Calculated properties

With DFT (r2SCAN), we obtain for InZr2SiN5 (space group C2/c, #15) a volume of 12 Å³/atom.